Compound, Space group, Case, Method, Surface energy [J/m²]
trigonal RhPd (11-20) surface, P3m1, 8.1 Å thin film, PET-OMat-S (machine-learned potential), 1.8